Calculated properties

formula & case & method & surface energy of the lowest termination of (100) [J/m²] \\
\hline
CsCl-type RbBr & face: (1 0 0) & r2SCAN+rVV10 & 0.40 \\